Crystal, Method, Remark, Thermochemical threshold energy at 0 K [eV]
dissociative attachment process e + SiHFI → I + SiHF⁻ in the gas phase, r2SCAN-D4//ωB97X-D3(BJ), not checked against measurements, 1.31